Q: What does SCAN give for Si2CGe (space group P-4m2)?
A: The mean density of states in a window of roughly ±0.2 eV centred on EF is 0.057 states/eV per atom.

Task: estimate the SevenNet-0 (machine-learned potential) result for Ni3Au2 (space group R-3m).
Answer: volume per atom 14.4 Å³/atom

Q: What does r²SCAN+D3(BJ) give for In4TeSeS2 (space group Cm)?
A: The electron band mass is 0.16 m_0.

Q: What does MEAM (force field) give for a (110)-oriented surface of B2 cobalt monoaluminide (6.0 Å slab)?
A: The surface formation energy is 1.76 J m⁻².